Computed values

Q: What does r2SCAN give for K2Na(NH2)3 (space group P42/m)?
A: The average self-force constant of K is 36 N/m, the average self-force constant of Na is 66 N/m, the average self-force constant of N is 484 N/m and the average self-force constant of H is 243 N/m.

Task: estimate the r2SCAN result for Rb2Hg(SeO3)2 (space group R-3m).
Answer: average self-force constant of Rb 37 N/m, average self-force constant of Hg 101 N/m, average self-force constant of Se 559 N/m and average self-force constant of O 198 N/m

Q: What does r2SCAN give for PrP5 (space group P21/m, #11)?
A: The average self-force constant of Pr is 124 N/m and the average self-force constant of P is 193 N/m.

Q: What does r2SCAN+rVV10 give for CsAu3S2 (space group P-3m1, #164)?
A: The average self-force constant of Cs is 22 N/m, the average self-force constant of Au is 121 N/m and the average self-force constant of S is 164 N/m.

Q: What does r2SCAN give for Sr2GeO4 (space group P21/c, #14)?
A: The average self-force constant of Sr is 115 N/m, the average self-force constant of Ge is 602 N/m and the average self-force constant of O is 204 N/m.

Q: What does r2SCAN+rVV10 give for Ba2ZnP2 (space group Ibam, #72)?
A: The average self-force constant of Ba is 65 N/m, the average self-force constant of Zn is 90 N/m and the average self-force constant of P is 84 N/m.

Q: What does r2SCAN+rVV10 give for K2CaZrSe4 (space group P2/m)?
A: The average self-force constant of K is 39 N/m, the average self-force constant of Ca is 91 N/m, the average self-force constant of Zr is 123 N/m and the average self-force constant of Se is 90 N/m.

Task: estimate the r2SCAN result for gallosilicate sodalite Na4Ga3Si3O12Cl.
Answer: average self-force constant of Na 54 N/m, average self-force constant of Ga 412 N/m, average self-force constant of Si 748 N/m, average self-force constant of O 326 N/m and average self-force constant of Cl 42 N/m

Q: What does r2SCAN give for YZr4O9 (space group P1, #1)?
A: The average self-force constant of Y is 236 N/m, the average self-force constant of Zr is 311 N/m and the average self-force constant of O is 189 N/m.

Q: What does r2SCAN give for AlTaO4 (space group C2/m)?
A: The average self-force constant of Al is 301 N/m, the average self-force constant of Ta is 681 N/m and the average self-force constant of O is 286 N/m.

Task: estimate the r2SCAN result for Cr2As (space group P4/nmm, #129).
Answer: average self-force constant of Cr 99 N/m and average self-force constant of As 140 N/m

Task: estimate the r2SCAN result for PdGeF6 (space group P-31c).
Answer: average self-force constant of Pd 201 N/m, average self-force constant of Ge 565 N/m and average self-force constant of F 159 N/m

Q: What does r2SCAN give for Au3SnP7 (space group P21/m, #11)?
A: The average self-force constant of Au is 86 N/m, the average self-force constant of Sn is 135 N/m and the average self-force constant of P is 206 N/m.

Task: estimate the r2SCAN+rVV10 result for CrTeS4 (space group P2/m, #10).
Answer: average self-force constant of Cr 192 N/m, average self-force constant of Te 179 N/m and average self-force constant of S 114 N/m

Q: What does r2SCAN give for SrCu3Sn4O12 (space group Im-3)?
A: The average self-force constant of Sr is 128 N/m, the average self-force constant of Cu is 204 N/m, the average self-force constant of Sn is 407 N/m and the average self-force constant of O is 212 N/m.

Q: What does r2SCAN give for Cu3(AsO4)2 (space group P-1)?
A: The average self-force constant of Cu is 209 N/m, the average self-force constant of As is 726 N/m and the average self-force constant of O is 267 N/m.